Calculated properties

| crystal | symmetry | case | method | density of states N(E) averaged over approximately E_F ± 0.4 eV [states/eV per atom] |
|---|---|---|---|---|
| Nb3Te4 | P63/m | In substituting for Nb, 1 in 18 | r²SCAN | 0.385 |